At the finite-field PBEsol level, those unreacted O-H bonds that were held in place (1 per cell) around the step O-H* + MoO2Cl2 → O-MoO2Cl* + HCl on GaAs(110) surface with each top-layer Ga capped by one OH and each top-layer As by one H (A_cell = 1.4 nm²) (remark: not checked against measurements; the product may have lower forms; each bond is taken as a local mode) shows a total IR intensity of their stretching modes after the reaction step (electric field normal to the surface) of 3 km/mol.
According to r2SCAN+rVV10, an unsupported (1̄11) nanosheet comprising 6 cationic layers of m-Hf₀.₅Zr₀.₅O₂ (P21/c) (Hf and Zr in alternate planes, with 2 H2O taken up on each face, doped with 1 Ge for Hf per 44 Å² cell, dopants in the second cation layer at the face with the higher vacuum level before doping) (remark: not checked against measurements) has a Ge solution energy with rutile GeO₂ as reactant and monoclinic HfO₂ as product of 1.012 eV per Ge.
According to RPBE, Br at the coincidence interface of Mo(001) with TiN(001) (one solute atom per 0.79 nm², matched at 8:9 surface cells, rotated by 45°, TiN strained by -0.7% and -0.7%) (remark: not checked against measurements; an idealized interface, with no sites tried inside the TiN) has a solute segregation energy to the lowest-energy site from a substitutional site in bulk Mo (negative if bound) of -2.57 eV.
At the r2SCAN level, an O atom (bonded to 1 In, 1 Ga and 2 Zn at 1.90 to 2.18 Å) in amorphous In-Ga-Zn oxide (In:Ga:Zn = 2:1:3) (defect-free, quenched sample 5) (remark: such values missed their lab check; a learned potential made the glass; the sign means little, as η is near 1) shows a nuclear quadrupole coupling constant C_Q of ¹⁷O of 1.69 MHz and a η (EFG) of 0.94.
According to ωB97M-V/C-PCM//B3LYP-D4, the aqueous Ti(OH)F₂-OTi(OH)₃ + H₂O₂ reaction (Ti–O cleaved, etchant O–O bond preserved, TiO₂ cluster model) (3 additional explicit water molecules, 1 M etchant, pathway in which the metal first binds the incoming group) (remark: this method missed its lab check; includes the metal's uptake of water; the metal may hold too few waters; forms with a further bridge, which can be much lower, were left out) has a ΔG of INT3 vs. separated reactants (bond intact, new ligand other than H2O on the metal, 25 °C) of -67.4 kJ/mol, a Gibbs free energy of the fourth transition state (Ti-O bond cleavage) relative to the separated reactants at 25 °C of -25.5 kJ/mol and a G(product complex) − G(separated reactants) at 25 °C of -48.0 kJ/mol.
At the HSE06 level, Rh_Ti in rutile TiO₂ (P4₂/mnm) (charge +1, spin 1, about Cs symmetry, nucleus: O with 3 Ti at 1.93 to 1.97 Å, 4.02 Å from the atom with the most spin, mean of 4 alike) shows a smallest-magnitude principal value of the ¹⁷O hyperfine tensor of 0.06 MHz, a ¹⁷O A-tensor eigenvalue of intermediate magnitude of 0.14 MHz, a ¹⁷O principal hyperfine coupling constant (largest in magnitude) of -2.58 MHz and a core contribution to the ¹⁷O Fermi contact term of 0.64 MHz.
According to HSE06, the Y_Al–Y_Al complex in α-Al₂O₃ (R3̄c) (net charge +2, spin quantum number 1, approx. C1 local symmetry) has a summed spin population Σρ(Al) of -0.04 electrons, a summed spin population Σρ(O) of 2.03 electrons and a summed spin population Σρ(Y) of 0.01 electrons.
At the rev-vdW-DF2 level, adsorbed AlH(CH₃)₂ → adsorbed Al(CH₃)₂ + adsorbed H on Al/Ni-terminated NiAl(110) bearing 1.2 iPr-dad ligands per nm² (1.64 nm² cell, iPr-dad: 1,4-diisopropyl-1,4-diazabutadiene) (remark: this method missed its lab check on clean surfaces' barriers; the clean surface's cell may differ in width) shows a coverage-induced shift of the transition-state energy from its clean-surface value, both relative to the gas phase of -0.08 eV.
According to ωB97M-V/C-PCM//B3LYP-D4, the aqueous cleavage of the Si-N bond of SiF3-N(CH3)SiH3 (a cluster model of SiCN) by OH⁻ (3 further explicit waters, etchant at 1 mol/L, associative path) (remark: this method missed its lab check) has a G(product complex) − G(separated reactants) at 25 °C of -104.0 kJ/mol.
According to rev-vdW-DF2, solid Ti(C11H19N2)3(C4H6N3) (C11H19N2 has SMILES CC(C)(C)c1cc(C(C)(C)C)[n-]n1, C4H6N3 has SMILES Cc1n[n-]c(C)n1) (molecular solid, space group P21/c, 4 f.u. per primitive cell, ordered approximation to the disordered crystal) has a calculated density of 1.170 g/cm^3 and a unique-axis lattice constant of 36.167 Å.
At the TASK on r2SCAN geometries level, α-Ga2O3 (R-3c) with Cl on 2.08% of the O sites (1.3×10²¹ cm⁻³) (periodic array of neutral dopants, at the undoped r2SCAN lattice, no spin-orbit coupling) (remark: the same calculation in HSE06 missed its lab check) shows an E_F − E_V of 5.784 eV, an electron effective mass from the plasma frequency of 0.449 m0 and an unscreened plasma frequency of 1.99 eV.
At the r2SCAN level, Pd_Hf in HfN (Fm3̄m) shows a Bader charge on Pd of 0.02 e, a μ(Pd) of 0 μB, a defect relaxation volume of 3.7 Å³, a d_min(Pd-N) of 2.13 Å and a d_min(Pd-Hf) of 2.67 Å.
According to HISS, a Si dangling bond (backed by three C) near the interface of SiO2 on 4H-SiC(1-100) (0.2 Å into the 4H-SiC from interface 1, total charge 0, reaction: Si• + HF → Si-F + H) (remark: one path at one site in one model; not checked against measurements) has a ΔE_rxn (separated reactants → separated products) of -0.55 eV.
According to B3LYP-D4/C-PCM, the first transition state in the aqueous cleavage of the Si-Si bond of Si(OH)F-Si on an edge of a ten-atom cage cut from silicon and capped with H, as on a (100) face (a cluster model of silicon) by HF with H3O⁺ (3 further explicit waters, etchant at 1 mol/L, its parts already together, associative path; at this point: Si-F forms and H transfer) has a Si-Si bond distance (bond to the leaving group) of 2.344 Å, an imaginary-mode frequency ν_i (magnitude) of 200 cm^-1, a silicon–fluorine separation along the forming bond of 2.337 Å and a bond angle between the attacking and departing groups of 85 deg.
According to PBEsol on r2SCAN+rVV10 geometries, a free-standing (-111) film of 6 cation layers cut from monoclinic (P21/c) ZrO2 (bare, doped with 2 In for Zr and 1 O vacancy per 44 Å² cell, dopants in the middle layers) (remark: not checked against measurements) has an In incorporation energy per In (bixbyite In₂O₃ in, monoclinic ZrO₂ out) of 0.996 eV per In and a doping-induced change in vacuum-level offset (absolute value) of 0.12 eV.
According to HSE06 ΔSCF, an O atom (bonded to 3 Si at 1.75 to 1.87 Å; 1.7 Å from the defect's centre; 4.4 Å into the amorphous SiO2 from the interface) at an O vacancy (charge +2; 5.7 Å into the amorphous SiO2 from the interface) in a stack of interface model of orthorhombic Hf₀.₅Zr₀.₅O₂(100) on a-SiO₂ (remark: atoms' shifts narrowly missed their lab check; one small model of the interface; the alloy is an ordered stand-in; includes a wider rearrangement of the stack; includes this model's interface dipole) has an O 1s core-level shift from the average line within undefected orthorhombic-phase Hf₀.₅Zr₀.₅O₂ of 4.40 eV.
At the r2SCAN+rVV10 level, Pca2₁ HfO₂ with Ca on 6.25% and W on 6.25% of the cation sites (zero stress, single Hf₂₈Ca₂W₂O₆₄ SQS, single domain, axis 1 ∥ long axis, axis 3 ∥ P (fluorite reference)) (remark: not checked against measurements) shows a C44 of 91 GPa, a C55 of 90 GPa and a C66 of 129 GPa.
At the RPBE ΔSCF on r2SCAN+rVV10 geometries level, a C atom (in C2H5N; bonded to 2 H and N, and to Ir of the surface) of the adsorbed product of the step NMe2* → MeN=CH2* + H* (earlier: NMe2 is adsorbed alone) on adsorbate-free Ir (111) facet (surface coverage 0.98 nm⁻²) (remark: its lab check passed, but had no case like this; the product may have lower forms) shows a C 1s binding energy (referenced to the Fermi level, calibrated to one measured line) of 284.09 eV.
At the DD-PBE0 on r2SCAN geometries level, an extra Hf atom in amorphous Si3N4 (mean over cells' lowest sites) (remark: not checked against measurements; a learned potential made the glass; the guest binds to a flaw of the glass in some cells) shows a (4+/2+) CTL above the VBM of 1.69 eV and a (2+/0) CTL above the VBM of 2.08 eV.
At the r2SCAN level, a-In-Ge-O (In:Ge = 5:1) containing an H_i defect (charge -1, hydroxyl O bonded to In at 2.21, 2.29 and 2.35 Å, next O at 2.47 Å from H) (remark: a learned potential made the glass; this method's wavenumbers just missed their lab check) shows an ω(O-H), harmonic stretch of 3636 cm^-1, a bond length d(O-H) of 0.973 Å and a Bader charge on H of 0.58 e.
At the DD-RSH-CAM level, W_Ge in ordered GeSe₀.₂₅S₀.₇₅ (P1̄) (ordered alloy, Wyckoff position 2i, coordinated by 3 S at an average distance of 2.44 Å) shows a nearest-neighbour W–S distance, charge state -2 of 2.42 Å and an off-center distance of the W dopant, charge state -2 of 0.84 Å.
At the transition-state theory on HSE06-D3(BJ)//r2SCAN+rVV10 level, the reaction O-InMe2* + H2Se → O-InMe(SeH)* + CH4 (co-reactant's ligand exchange; following O-H* + InMe3 → O-InMe2* + CH4; the grafted In is bonded to one O and one OH of the surface) on hydroxylated α-cristobalite SiO₂(101) (single silanols, 4.9 OH/nm²) (lateral cell size 1.63 nm²) (remark: r2SCAN+rVV10 missed its lab check on barriers) shows a log10(k/s⁻¹) from the adsorbed state at 300 °C of 5.1 and a log10(k/s⁻¹) from the adsorbed state at 400 °C of 6.0.
According to HSE06, diffusion of interstitial S in sinoite (Si₂N₂O) (path: the lowest for long-range travel along one line, charge 0) (remark: not checked against measurements) has an activation barrier for hopping of 0.55 eV.
According to r2SCAN, a Ga atom (bonded to 4 O; 3.61 Å from the defect) (the lower in coupling of 2 such) at an O vacancy holding two H (charge +2; as one H on metal and a hydroxyl; the missing O was bonded to 4 In; nearest metals In at 2.1 Å, In at 2.2 Å, In at 2.5 Å, In at 2.6 Å and Ga at 3.6 Å) in amorphous indium gallium oxide with an atomic In:Ga ratio of 2:1 (remark: such values missed their lab check; a learned potential made the glass) has a C_Q (e²qQ/h) of ⁷¹Ga of 22.1 MHz and a η (EFG) of 0.09.
At the r2SCAN molecular dynamics level, the recoil ejection of F from the surface of pristine Ge(100) in the p(2×2) buckled-dimer reconstruction after an uptake of 15.6 F atoms nm⁻² (single trajectory, topmost F bonded to 1 surface Ge atom and given 6.694 eV of kinetic energy along the outward normal, 1.28 nm² supercell, T = 0 K) shows a ΔE_pot at 6.74 fs of 1.20 eV, a ΔE_pot at 14.52 fs of 2.72 eV, a ΔE_pot at 23.94 fs of 3.69 eV, a ΔE_pot at 35.11 fs of 4.18 eV, a ΔE_pot at 47.77 fs of 4.50 eV and a ΔE_pot at 63.93 fs of 4.73 eV.
At the RPBE-D3//r2SCAN+rVV10 level, SiMe3(NMe2) adsorbed on AlN(0001), with three F for every four top Al atoms (adsorbed as the whole molecule, 1.00 per square nanometre) (remark: not checked against measurements; the slab has an unscreened polarization field; a bond of the surface opens) shows an adsorption energy E_ads (negative = exothermic) of -2.06 eV.
According to CCSD(T)//ωB97X-D3(BJ), the gas-phase dissociative ionization e⁻ + HfCl4(AsH3) → HfCl4 + AsH3⁺ + 2 e⁻ (remark: not checked against measurements) has a thermodynamic threshold energy at 0 K of 9.96 eV.
According to PBE0-D3(BJ)/SMD//B3LYP-D4 with no outer waters, the aqueous conversion of [Mn(C10H12N2O8)(H2O)]²⁻ (pentagonal bipyramidal, sextet, ligand bound by 2 amine N and 4 carboxyl O) to [Mn(C10H12N2O8)(H2O)2]²⁻ (capped octahedral, sextet, ligand bound by 2 amine N and 3 carboxyl O) (balanced by liquid water; ligand, in any protonation state: ethylenediaminetetraacetate) (remark: not checked against measurements) has a standard Gibbs energy change at 25 °C of 25.2 kJ/mol.
According to PBEsol, the 8-formula-unit BaTiO₃ perovskite supercell with 4 Ca substituted for Ba and 4 Zr for Ti (space group P1, single quasi-random configuration, relaxed stress-free cell, referred to pseudocubic axes a ≤ b ≤ c) (remark: not checked against measurements) has a lattice constant a of 3.969 Å, a unit cell parameter b of 4.003 Å, a unit-cell edge length c of 4.077 Å and a cell volume per formula unit of 64.76 Å³.
At the r2SCAN on HSE06 geometries level, the Zn_Si–Crᵢ complex in Si (charge -1, spin 5/2, about C3v symmetry, nucleus: Zn with 4 Si at 2.28 to 2.45 Å and 1 Cr at 2.48 Å, part of the defect, 2.48 Å from the atom with the most spin) shows a quadrupole coupling constant of ⁶⁷Zn of -26.2 MHz and a Voronoi spin population of the atom of 0.050 electrons.
According to transition-state theory with Eckart tunneling on ωB97M-V//ωB97X-D3(BJ), the gas-phase ligand exchange PtH2(CH3)Cp + AlH3 → PtH3Cp + AlH2(CH3) (remark: not checked against measurements; one step's saddle wasn't found in DFT) has a log₁₀[k_∞(100 °C)/(cm³ molec⁻¹ s⁻¹)] of -18.6, a log₁₀[k_∞(200 °C)/(cm³ molec⁻¹ s⁻¹)] of -17.5, a log₁₀[k_∞(300 °C)/(cm³ molec⁻¹ s⁻¹)] of -16.8 and a log₁₀[k_∞(400 °C)/(cm³ molec⁻¹ s⁻¹)] of -16.2.
At the r2SCAN+rVV10 level, I41/amd TiO₂ (anatase) as a freestanding (101) slab 6 cation layers thick (2×1 cell, bare, 2 Sm_Ti + 1 V_O per 39 Å² cell, dopants in the second cation layer) (remark: not checked against measurements) shows a solution energy (taking up bixbyite Sm2O3 and giving off rutile TiO2) of 0.654 eV per Sm and a change in E_vac(dopant side) − E_vac(far side) due to doping of -0.57 eV.